{"compound": "simple cubic arsenic", "method": "PBE+D3(BJ)", "DOS within ~0.4 eV of EF [states/eV per atom]": 0.417, "shear modulus (VRH average) [GPa]": 41.94, "isotropic Young's modulus in the Voigt–Reuss–Hill (VRH) scheme [GPa]": 108.2, "C11 [GPa]": 197.4, "C12 [GPa]": 30.14, "C44 [GPa]": 25.39, "expt.": "As (R-3m): Young's modulus = 75.8 GPa"}